First-principles data

| compound | space group | system | theory | result |
|---|---|---|---|---|
| (112) GaTh2N2 surface | No. 129 | - | LDA | work function 2.45 eV |
| (110) chalcopyrite zinc silicon phosphide surface | - | - | r2SCAN | ionization energy 5.78 eV |
| Pt2BiSb | P-6m2 | (11-20) surface, slab: large | RPBE | adsorption energy of H by RPBE -0.08 eV |
| KPb3SnV3O12 | No. 147 | - | r2SCAN | formation energy -2.13 eV per atom |